Calculated properties

Q: What does r2SCAN+rVV10 give for the reaction Hf(OtBu)4 → C16H35HfO4* + H* (by C-H scission; Hf(OtBu)4 = tetrakis(tert-butoxo)hafnium) at a full inhibitor layer of pyridine (bound by pyridine → pyridine*; 2.5 per nm²) on clean Ru(0001) surface (1.57 nm² cell) (remark: the inhibitors move aside, over an unknown barrier)?
A: The dTS(C–H), reacting atoms is 1.59 Å, the dTS(H–Ru), reacting atoms is 1.63 Å and the dTS(C–Ru), reacting atoms is 2.31 Å.